{"compound": "cubic CoF2", "space_group": "Fm-3m", "method": "spin-polarised G0W0@HSE06 (with PBE+U's spin-orbit coupling added)", "CBM spin splitting (G0W0+SOC, HSE06 starting point) [eV]": 0.00, "fundamental gap from one-shot GW on top of HSE06 including spin–orbit effects [eV]": 7.33, "energy of the lowest unoccupied d state above the CBM (G0W0 on HSE06, with SOC) [eV]": 1.22}